| Formula | Symmetry | Method | Debye characteristic temperature from elastic data [K] |
|---|---|---|---|
| NiCuAl2 | P4/mmm | PBEsol | 490.6 |
| Ru2IrNi | P-6m2 | PBEsol | 453.8 |
| AlB2-type LuB₂ | P6/mmm | LDA | 645.8 |
| La₃Li | Pm3̄m | AM05 | 129.7 |